H_i near the o-HfO$_{2}$(100)/a-Al$_{2}$O$_{3}$ interface, 1.5 Å into the orthorhombic HfO2 from interface 1, bonded to 1 Hf + 1 O at charge +1, bonded to 2 Hf at charge -1 | r2SCAN (remark: one site in one model; a metastable level in HSE06; the H stays a proton, with its electrons on the stack's own atoms; the same calculation in HSE06 missed its lab check) | trap level E$_{t}$(+1/0) referenced to E$_{V}$ of orthorhombic HfO$_{2}$ 4.58 eV | trap level E$_{t}$(0/-1) referenced to E$_{V}$ of orthorhombic HfO$_{2}$ 1.78 eV